* RuLa2Se (No. 99): r²SCAN+rVV10 wavelength of the dip in reflectivity 460 nm, dip reflectance 28 %
* Ga5Rh6Nb (No. 71): DFT (r2SCAN) cell volume per atom 14.0 Å3/atom
* spinel MoAg2O4: r²SCAN shifted to the HSE06 gap n(0) 2.19, optical dielectric constant 4.81, index of refraction at 589 nm 2.27, Abbe number 20, threshold energy for direct absorption of 1 per micrometer 4.04 eV, theoretical E_onset − Eg 0.45 eV
* ZnCo2Y2 (No. 127): DFT (r2SCAN) Y-4d N(EF) per eV per Y atom 0.66, Co-3d N(EF) per eV per Co atom 1.06, Zn-3d N(EF) per eV per Zn atom 0.011
* PdGdGe (No. 59): DFT (r2SCAN) gadolinium 5d occupation number per atom 2.1, centroid of the occupied Gd 5d PDOS (EF = 0) -2.72 eV, gadolinium 4f occupation number per atom 7.1, centroid of the occupied Gd 4f PDOS (EF = 0) -5.43 eV, palladium 4d occupation number per atom 9.2, centroid of the occupied Pd 4d PDOS (EF = 0) -3.50 eV
* K2PtP2 (Cmcm): r²SCAN+rVV10 shifted to the HSE06 gap theoretical E_onset − Eg 0.19 eV, threshold energy for direct absorption of 10 per micrometer 1.68 eV, maximum theoretical PV efficiency for a 0.5-micrometer-thick absorber (direct absorption only) 27.8 %
* Al3Pt2Y (No. 191): DFT (r2SCAN) lightness (L*) 78, CIELAB a* 1, CIELAB yellow-blue coordinate b* 6, C* (CIELAB color) 6
* Zn5Cu (No. 38): DFT (r2SCAN) 44 component of the elastic stiffness tensor in Voigt notation 51.2 GPa, 55 component of the elastic stiffness tensor in Voigt notation 68.4 GPa, 66 component of the elastic stiffness tensor in Voigt notation 71.2 GPa
* ZrCuKCl6 (No. 163): r²SCAN+rVV10 shifted to the HSE06 gap theoretical E_onset − Eg 0.00 eV, threshold energy for direct absorption of 10 per micrometer 2.71 eV, α_direct at λ = 589 nm 0.00 per μm, maximum theoretical PV efficiency for a 0.5-micrometer-thick absorber (direct absorption only) 8.3 %
* NpI4 (No. 15): r²SCAN+rVV10 effective mass of holes in the b direction 1.6 m_0, effective hole mass 2° away from the [101] direction 1.6 m_0, valence-band hole effective mass at an angle of 30° to c 20 m_0
* VCa5O6 (No. 12): r²SCAN+U linear pressure coefficient of Eg -23.6 meV/GPa, theoretical derivative of the band gap with respect to ln V 2.95 eV, theoretical slope of the minimum direct gap vs. ln(V/V0) 2.74 eV, logarithmic volume derivative of the magnetic moment 0.11, incompressibility K 125 GPa
* Ba6OSe3S2 (No. 12): r²SCAN+rVV10 barium 5p occupation number per atom 6.0, occupied Ba 5p band centre relative to the VBM -11.83 eV, oxygen 2p occupation number per atom 5.4, occupied O 2p band centre relative to the VBM -0.78 eV, selenium 4p occupation number per atom 5.4, occupied Se 4p band centre relative to the VBM -0.77 eV
* BiPdSb (No. 31): r²SCAN+rVV10 real part of the dielectric function at 633 nm -6.4, ε2 at 633 nm 32
* Pd2YLa (No. 11): DFT (r2SCAN) Vzz at the La nucleus 5.62 ×10²¹ V/m², La-site field-gradient asymmetry parameter 0.52, magnitude of e²qQ/h at the La site 28.0 MHz, highest La NQR frequency 5.82 MHz, Vzz at the Y nucleus 2.52 ×10²¹ V/m², Y-site field-gradient asymmetry parameter 0.98
* Zn2Zr6Hf (No. 2): DFT (r2SCAN) DOS at the Fermi level 1.02 per eV per atom
* RbKUF6 (P-31c): r²SCAN+U average Bader volume of Rb 27.7 Å^3, average Bader volume of K 20.2 Å^3, average Bader volume of U 17.9 Å^3, average Bader volume of F 19.3 Å^3
* CrYBa2O6 (No. 225): r²SCAN+U density-of-states mass of conduction electrons 4.1 m_0, NC (300 K) 2.1e+20 cm⁻³, energy distance to the next-lowest conduction band with the same spin orientation 0.00 eV, E_CBM(opposite spin) − E_CBM 0.92 eV, mh 5.1 m_0, hole density-of-states effective mass 9.2 m_0
* Cd3As2O8 (No. 14): r²SCAN shifted to the HSE06 gap index of refraction along b at a wavelength of 589 nm 1.84, index of refraction at 39° to the a-axis for a wavelength of 589 nm 1.84, n (λ = 589 nm, E at 30° to c) 1.87
* Cu3AgRb4F12 (No. 139): DFT (r2SCAN) density-of-states mass of conduction electrons 3.4 m_0, NC (300 K) 1.5e+20 cm⁻³, energy distance to the next-lowest conduction band with the same spin orientation 0.01 eV, mh 0.61 m_0, hole density-of-states effective mass 2.1 m_0, Nv at room temperature 7.9e+19 cm⁻³
* C8H14Cu2N6O5 (No. 15): r²SCAN+rVV10 shifted to the HSE06 gap n(0) 1.72, optical dielectric constant 2.97, index of refraction at 589 nm 1.76, long-wavelength Δn 0.392, birefringence at 589 nm 0.452, Abbe number 23
* C2H6N4S (No. 15): r²SCAN+rVV10 CBM effective mass 2.80 m_0
* Sn16CaSr3 (No. 44): DFT (r2SCAN) Sr-4d N(EF) per eV per Sr atom 0.35, Ca-3d N(EF) per eV per Ca atom 0.33, Sn-5s N(EF) per eV per Sn atom 0.087, Sn-5p N(EF) per eV per Sn atom 0.45
* Ca3BaBr8 (No. 166): r²SCAN+rVV10 magnitude of e²qQ/h at the Ca site 1.63 MHz, highest Ca NQR frequency 0.345 MHz
* Mg12AgIn3 (P4/mmm): DFT (r2SCAN) wavelength of the dip in reflectivity 510 nm, dip reflectance 80 %
* TiIn3Y3Se8 (No. 166): r²SCAN+rVV10 ρλ figure of merit along the worst transport axis 439 ×10⁻¹⁶ Ω m²
* BaSr2Y2Cu2PtO10 (Cm): r²SCAN+U platinum 5d occupation number per atom 7.6, occupied Pt 5d band centre relative to the VBM -3.82 eV, oxygen 2p occupation number per atom 5.1, occupied O 2p band centre relative to the VBM -2.53 eV
* ZnCuNa2F6 (No. 14): hybrid DFT (HSE06) theoretical smallest direct gap 4.10 eV
* RuCoBaO5 (No. 2): r²SCAN+U average Bader charge of Ba 1.62 e, average Bader charge of Co 1.61 e, average Bader charge of Ru 2.16 e, average Bader charge of O -1.08 e
* CrCs2Br2Cl2 (No. 64): r²SCAN+U+rVV10 total magnetic moment per atom 0.57 Bohr magnetons per atom
* RuTi2 (No. 139): DFT (r2SCAN) average imaginary part of the interband relative permittivity (800–2500 nm) 25
* Zn3Mn3O8 (C2/m): r²SCAN+U linear pressure coefficient of Eg -0.7 meV/GPa, theoretical derivative of the band gap with respect to ln V 0.13 eV, theoretical slope of the minimum direct gap vs. ln(V/V0) 0.73 eV, logarithmic volume derivative of the magnetic moment 0.29, incompressibility K 177 GPa
* WBa2N3 (No. 2): DFT (r2SCAN) linear pressure coefficient of Eg -3.9 meV/GPa, theoretical derivative of the band gap with respect to ln V 0.30 eV, theoretical slope of the minimum direct gap vs. ln(V/V0) 0.34 eV, incompressibility K 77.2 GPa